Q: What does PBE0-D3(BJ)//ωB97X-D3(BJ) give for the WCl5···cyclo[OSiH2OSiH2] reactant complex leading to W(OSiH2OSiH2Cl)Cl4 in the gas phase (doublet; second reactant: a molecular model of a siloxane ring of two Si; surface modeled: silica) (remark: not checked against measurements; strong spin-orbit coupling is left out)?
A: The 298 K enthalpy referenced to the isolated reactants is -94.8 kJ mol⁻¹.

Q: What does r²SCAN-D4//ωB97X-D3(BJ) give for an intermediate of the gas-phase ligand exchange Ru(EtCp)(dmpd) + AlH3 → RuH(dmpd) + AlH2(EtCp) (singlet, with both the old and the new bonds; dmpd: 2,4-dimethylpentadienyl) (remark: not checked against measurements)?
A: The 298 K enthalpy referenced to the isolated reactants is -71.4 kJ mol⁻¹.

Q: What does PW6B95-D3(BJ)//ωB97X-D3(BJ) give for the HN(CH3)2···cyclo[NHSiH2NHSiH2] reactant complex leading to CH3N(CH3)SiH2NHSiH2NH2 in the gas phase (singlet; second reactant: a molecular model of a silazane ring of two Si; surface modeled: silicon nitride) (remark: not checked against measurements; a structure keeps a stray imaginary mode)?
A: The 298 K enthalpy referenced to the isolated reactants is -30.1 kJ mol⁻¹.

Q: What does PW6B95-D3(BJ)//ωB97X-D3(BJ) give for the product complex of the gas-phase ligand exchange Cu(hfac)(vtms) + AlH3 → CuH(vtms) + AlH2(hfac) (singlet; hfac: hexafluoroacetylacetonate, vtms: vinyltrimethylsilane, SiC5H12) (remark: not checked against measurements)?
A: The 298 K enthalpy referenced to the isolated reactants is -188.0 kJ mol⁻¹.

Task: estimate the PBE0-D3(BJ)//ωB97X-D3(BJ) result for a reaction intermediate of InCl3 + AlI3 → InCl2I + AlClI2 (ligand exchange, gas phase) (singlet, with both the old and the new bonds) (remark: not checked against measurements).
Answer: 298 K enthalpy referenced to the isolated reactants -132.2 kJ mol⁻¹

Q: What does ωB97M-V//ωB97X-D3(BJ) give for the reactant complex of the gas-phase ligand exchange NbH3Cp2 + Al(CH3)3 → NbH2(CH3)Cp2 + AlH(CH3)2 (singlet) (remark: not checked against measurements)?
A: The 298 K enthalpy referenced to the isolated reactants is -68.1 kJ mol⁻¹.

Q: What does ωB97M-V//ωB97X-D3(BJ) give for the reactant complex of the gas-phase ligand exchange MoOCl3 + SiH3N(CH3)2 → MoO(N(CH3)2)Cl2 + SiH3Cl (doublet) (remark: not checked against measurements)?
A: The 298 K enthalpy referenced to the isolated reactants is -119.0 kJ mol⁻¹.

Q: What does r²SCAN-D4//ωB97X-D3(BJ) give for the reactant complex of the gas-phase reaction Ru(tmm)(CO)2 + Si(OOH)(OSiH3)3 → RuH(OOSi(OSiH3)3)(tmm)(CO)2 (singlet; second reactant: a molecular model of a hydroperoxide; surface modeled: silica; tmm: trimethylenemethane) (remark: not checked against measurements)?
A: The 298 K enthalpy referenced to the isolated reactants is -138.1 kJ mol⁻¹.

Q: What does PBE0-D3(BJ)//ωB97X-D3(BJ) give for the product complex for the gas-phase silylation reaction Co(CH2CHCH2)(CO)3 + Si2H6 → Co(SiH3)(CO)3 + SiH3CH2CHCH2 (singlet) (remark: not checked against measurements)?
A: The 298 K enthalpy referenced to the isolated reactants is -61.6 kJ mol⁻¹.

Task: estimate the PBE0-D3(BJ)//ωB97X-D3(BJ) result for the reactant complex of the gas-phase protolysis Ni(acac)2 + N2H4 → Ni(NH2NH)(acac) + Hacac (triplet; Hacac: acetylacetone (enol), acac: acetylacetonate) (remark: not checked against measurements; a ground state's spin is unsure).
Answer: 298 K enthalpy referenced to the isolated reactants -81.0 kJ mol⁻¹

Q: What does PW6B95-D3(BJ)//ωB97X-D3(BJ) give for the product complex of the gas-phase silylation Ru(EtCp)2 + SiH4 → Ru(EtCp)(SiH3) + EtCpH (singlet; EtCpH: 1-ethylcyclopentadiene) (remark: not checked against measurements)?
A: The 298 K enthalpy referenced to the isolated reactants is 45.2 kJ mol⁻¹.

Task: estimate the PBE0-D3(BJ)//ωB97X-D3(BJ) result for the gas-phase MoO2F2···Zn(C2H5)2 adduct formed prior to ligand exchange to MoO2(C2H5)F and Zn(C2H5)F (singlet) (remark: not checked against measurements).
Answer: 298 K enthalpy referenced to the isolated reactants -14.5 kJ mol⁻¹